Computed values

freestanding ZrO2 membrane with (110) faces and 8 cation layers, derived from the monoclinic P21/c polymorph, surface oxygen replaced by fluorine (2 F per O), 3 O exchanged per side per 39 Å² by r2SCAN+rVV10 (remark: not checked against measurements) => mean bond length of F bound to 3 cations (inside the film) 2.21 Å, mean Bader charge of F bound to 3 cations (inside the film) -0.79 e